Calculated properties

Compound  Space group  Case  Method  Largest ratio of power factor to scattering time at 300 K [×10¹⁰ W/(m K² s)]  Largest ratio of power factor to scattering time at 600 K [×10¹⁰ W/(m K² s)]  Largest ratio of power factor to scattering time at 900 K [×10¹⁰ W/(m K² s)]
CdSiN2  I-42d  holes  r²SCAN + spin-orbit coupling  24  59  78
ZrHfSr<sub>2</sub>O<sub>6</sub>  Fm-3m  hole-type charge carriers  HSE06 + spin-orbit coupling  33  67  90